Simulation summary

With rev-vdW-DF2, we obtain for a single Na adatom on θ-TaN(0001), with a full layer of NH in the places of the next N (remark: an idealized termination) a distance to the nearest H atom (at its lowest site) of 2.27 Å, a height above the clean surface's outermost atom (at its lowest site) of 0.56 Å, a Bader charge (at its lowest site) of 0.83 e and a magnitude of its Hirshfeld spin moment (at its lowest site) of 0.00 μB.

With r2SCAN+rVV10, we obtain for a single In adatom on Ge(100)-(2×1), with one H on each dimer atom (remark: may depend on the cell and k-mesh) a distance to the nearest H atom (at the easiest hop's saddle) of 2.77 Å, a height above the clean surface's outermost atom (at the easiest hop's saddle) of -0.95 Å, a Bader charge (at the easiest hop's saddle) of 0.53 e and a magnitude of its Hirshfeld spin moment (at the easiest hop's saddle) of 0.00 μB.